Calculated properties

aluminum nitride (AlN) [P6₃mc], Ti_Al at a c-type screw threading dislocation, b = [0001], u = [0001], lowest-energy core of those found, linear defect density 1/(10.0 Å)
functional: DFT-r2SCAN
remark: this method missed its lab check in Si
binding energy to the dislocation (positive if they attract, Fermi level 1.18 eV above the valence band): 1.22 eV
binding energy to the dislocation (positive if they attract, Fermi level 3.33 eV above the valence band): 2.70 eV

As dangling bond backed by one each of As, Ga and In, with an Cl atom added, near the interface of Al₂O₃ on As-terminated In₀.₅Ga₀.₅As(001), In₀.₅Ga₀.₅As side of interface 2 with Al₂O₃ (lower In₀.₅Ga₀.₅As(001) face, As-terminated), distance 1.3 Å
functional: DFT-HSE06
remark: one site in one model; the passivant also bonds to other atoms; this method missed its lab check
isotropic As-75 hyperfine coupling of the atom with the most spin (charge state +1): 74.8 MHz

amorphous In-Ga oxide (In:Ga = 1:2), Ga atom (bonded to 4 O at 1.79 to 1.90 Å), defect-free, quenched sample 6
functional: DFT-r2SCAN
remark: such values missed their lab check; a learned potential made the glass; the sign means little, as η is near 1
quadrupole coupling C_Q of ⁷¹Ga: -27.9 MHz
field-gradient asymmetry η: 0.92

Au [Fm-3m], F trapped at a vacancy, F next to 12 Au
functional: DFT-r2SCAN
shortest F-Au distance: 2.89 Å
distance of F from the nearest ideal Au site (a vacated one): 0.00 Å

(111)-oriented CdF₂ surface, reaction Cd* + 2 F* + 2 HNMe2(g) → Cd vacancy + Cd(NMe2)2(g) + 2 HF(g) at a top Cd atom (originally bonded to 7 F), cell area 1.50 nm²
functional: RPBE//r²SCAN+rVV10
remark: r2SCAN+rVV10 missed its lab check on which materials etch
overall reaction energy per atom removed: 3.87 eV

Al₂O₃/Al₀.₂₅Ga₀.₇₅N(0001) interface, Ga atom (bonded to 4 N at 1.92 to 1.97 Å; 3.7 Å from the defect's centre; 4.1 Å into the Al0.25Ga0.75N from the interface at the N face (000-1) of Al0.25Ga0.75N) at interstitial H (charge -1; 4.8 Å into the Al0.25Ga0.75N from the interface at the N face (000-1) of Al0.25Ga0.75N) in a stack
functional: HSE06 ΔSCF
remark: atoms' shifts narrowly missed their lab check; one small model of the interface; the glass has partly ordered
core-level Ga 2p binding-energy shift (relative to the mean line inside the Al0.25Ga0.75N without the defect): -0.40 eV

gaseous CF3CH2CF3, name: 1,1,1,3,3,3-hexafluoropropane
functional: binary-encounter-Bethe (BEB) theory on G0W0 levels//ωB97X-D3(BJ)
remark: not checked against measurements
total electron-impact ionization cross section at 200 eV: 11.0 Å²
total electron-impact ionization cross section at 500 eV: 7.32 Å²
total electron-impact ionization cross section at 1000 eV: 4.67 Å²

corundum (alumina), Ca–Ga complex (Ca(Al)–Ga(Al)), charge 0, spin 1/2, about C1 symmetry, nucleus: O with 4 Al at 1.86 to 1.99 Å, 2.56 Å from the atom with the most spin
functional: DFT-HSE06
principal ¹⁷O hyperfine value (smallest in size): 1.43 MHz
principal ¹⁷O hyperfine value (middle in size): 1.47 MHz
principal ¹⁷O hyperfine value (largest in size): -19.0 MHz
core-polarization part of the isotropic ¹⁷O hyperfine coupling: 5.45 MHz

the reaction SiH3N(C(CH3)(NCH(CH3)2))(CH(CH3)2)* → SiH2N(C(CH3)(NCH(CH3)2))(CH(CH3)2)* + H* on Co/Si-terminated CoSi2(110)
functional: harmonic transition-state theory on RPBE//rev-vdW-DF2
remark: a lower, chelated state may have been missed; it probably has a faster way to split; the reactant is unbound in this method, so this means little
log10 of the forward rate constant in s⁻¹ (200 °C): 13.0
log10 of the forward rate constant in s⁻¹ (300 °C): 13.1
log10 of the forward rate constant in s⁻¹ (400 °C): 13.1

amorphous In-Zn-O with In:Zn = 2:1, In atom (with a share of the trapped electrons; neighbours O at 2.12, 2.12 and 2.18 Å; nearest metal In at 2.85 Å; 3.11 Å from the defect) at interstitial H (charge -1; as a hydroxyl; nearest metals Zn at 2.4 Å, In at 2.5 Å, Zn at 2.6 Å, In at 2.8 Å and In at 3.1 Å)
functional: DFT-r2SCAN
remark: a learned potential made the glass; metals trap two of the electrons, and in HSE06 such forms are almost never as stable as charge +1; includes a lasting rearrangement of the glass
gain of s electrons in the atom's sphere (relative to the same atom without the defect): 0.07

Pca2₁ Hf₀.₅Zr₀.₅O₂ with 3.12% Zn on cation sites, compensated by vacancies on 1.56% of O sites, (111) layer strained biaxially by +2%, random alloy modelled by a single Zr₁₆Hf₁₅ZnO₆₃ SQS, no domain walls, long axis as 1 and polarization direction as 3, fluorite taken as the nonpolar reference
functional: DFT-r2SCAN
remark: not checked against measurements
piezoelectric constant d33,f of a clamped film (along its normal): -0.44 pm/V

o-phase Hf₀.₅Zr₀.₅O₂(100) on an amorphous SiO₂ layer, Si atom (bonded to 4 O at 1.58 to 1.69 Å; 6.6 Å from the defect's centre; 0.9 Å into the amorphous SiO2 from the interface) at an O vacancy with added H (charge +3; 1.4 Å into the amorphous SiO2 from the interface) in a stack
functional: HSE06 ΔSCF
remark: atoms' shifts narrowly missed their lab check; one small model of the interface; the alloy is an ordered stand-in; includes a wider rearrangement of the stack; atoms move off their sites; the passivant doesn't stay bonded at the defect; the frozen core made Si's shifts 12% too large in test molecules
core-level Si 2p binding-energy shift (relative to the mean line inside the amorphous SiO2 without the defect): 0.70 eV